{"formula": "Gd₂InLi₂", "sg": "P4/mbm", "xc": "MACE-MPA-0 (machine-learned potential)", "bulk modulus [GPa]": 35}
{"formula": "IrSnTe₄", "sg": "P2/m", "xc": "r2SCAN+D3(BJ)", "bulk modulus [GPa]": 52}
{"formula": "FeCu2Ga3", "sg": "P4/mmm", "xc": "r²SCAN", "bulk modulus [GPa]": 145}
{"formula": "AsGaInN", "sg": "Pm", "xc": "PET-MAD-S 1.6 (machine-learned potential)", "bulk modulus [GPa]": 88}
{"formula": "BiGaTe₂", "sg": "R3̄m", "xc": "DFT-LDA", "bulk modulus [GPa]": 45}
{"formula": "TaFe2B", "sg": "Cmcm", "xc": "MACE-MPA-0 (machine-learned potential)", "bulk modulus [GPa]": 252}
{"formula": "MgSbTe2I", "sg": "C2/m", "xc": "GGA-PBEsol", "bulk modulus [GPa]": 27}
{"formula": "C₄Hf₅N", "sg": "Immm", "xc": "MACE-MPA-0 (machine-learned potential)", "bulk modulus [GPa]": 294}